crystal  case  functional  remark  thermochemical threshold at 0 K [eV]
the gas-phase dissociative electron attachment e⁻ + Ta(NEt2)3 → Ta(NEt2)2⁻ + NEt2  -  ωB97M-V//ωB97X-D3(BJ)  not checked against measurements; a ground state's spin is unsure  3.53
reaction SbH₃(g) + e⁻ → SbH₂⁺(g) + H(g) + 2e⁻  -  r2SCAN-D4//ωB97X-D3(BJ)  not checked against measurements  11.60
the gas-phase dissociative ionization e⁻ + HfCp(NH2)3 → Hf(NH2)3 + Cp⁺ + 2 e⁻  -  r2SCAN-D4//ωB97X-D3(BJ)  not checked against measurements  12.31
the gas-phase dissociative ionization e⁻ + SiMe3(NEt2) → SiMe2(NEt2) + CH3⁺ + 2 e⁻  -  PBE0-D3(BJ)//ωB97X-D3(BJ)  not checked against measurements  13.70
gas-phase dipolar dissociation e⁻ + RhF(CO)₃ → RhF(CO)₂⁻ + CO⁺ + e⁻  -  B2GP-PLYP-D3(BJ)//ωB97X-D3(BJ)  not checked against measurements  13.10
gas-phase dissociative electron attachment e⁻ + SiI(OMe)3 → Si(OMe)3⁻ + I  -  r2SCAN-D4//ωB97X-D3(BJ)  not checked against measurements  2.26
gas-phase dissociative ionization e⁻ + Te(NH2)(NEtMe) → Te(NEtMe)⁺ + NH2 + 2 e⁻  -  CCSD(T)//ωB97X-D3(BJ)  not checked against measurements; a ground state's spin is unsure  9.49
gas-phase ion-pair formation e⁻ + ZnMe(NHMe) → Zn(NHMe)⁺ + CH3⁻ + e⁻  -  ωB97M-V//ωB97X-D3(BJ)  not checked against measurements; a ground state's spin is unsure  10.95
appearance of O⁺ from gaseous NbOCl under electron impact (co-products: NbCl + 2 e⁻)  -  ωB97M-V//ωB97X-D3(BJ)  not checked against measurements  21.20
dissociative electron attachment to gas-phase BaH₂ yielding H⁻ and BaH  -  B2GP-PLYP-D3(BJ)//ωB97X-D3(BJ)  not checked against measurements  1.76
gas-phase dissociative ionization e⁻ + PHMe → PH + CH3⁺ + 2 e⁻  -  ωB97M-V//ωB97X-D3(BJ)  not checked against measurements  12.66
gas-phase dissociative electron attachment e⁻ + Ir(C5Me5)(cod) → Ir(cod) + C5Me5⁻  cod: 1,5-cyclooctadiene  PBE0-D3(BJ)//ωB97X-D3(BJ)  not checked against measurements  3.79
reaction SiOF(OH)(g) + e⁻ → SiO(OH)⁺(g) + F(g) + 2e⁻  -  r2SCAN-D4//ωB97X-D3(BJ)  not checked against measurements  15.44
the gas-phase dissociative ionization e⁻ + Rh(iPr-amd)(CO) → Rh(iPr-amd) + CO⁺ + 2 e⁻  iPr-amd: N,N'-diisopropylacetamidinato  B2GP-PLYP-D3(BJ)//ωB97X-D3(BJ)  not checked against measurements; a ground state's spin is unsure  16.73
formation of the NHCl⁺/Cl⁻ ion pair in electron collisions with free NHCl₂ molecules  -  ωB97M-V//ωB97X-D3(BJ)  not checked against measurements; a ground state's spin is unsure  8.89
gas-phase dissociative electron attachment e⁻ + AlH(nPr) → AlH⁻ + nPr  -  r2SCAN-D4//ωB97X-D3(BJ)  not checked against measurements  1.45